According to DFT-r2SCAN, a (010) slab of gamma-TaON has a surface formation energy of 1.11 J/m2.
At the DFT-r2SCAN level, a (30-1) slab of Zn16Si16Sb31P (C2) (remark: may be polar) shows a surface formation energy of 0.65 J/m2.
According to DFT-r2SCAN, a (100) slab of Gd3Ta12SbO36 (Cm) has a surface formation energy of 1.07 J/m2.
At the DFT-r2SCAN level, a (11-22) slab of Lu8Y7CrO24 (P-3m1) shows a surface formation energy of 1.39 J/m2.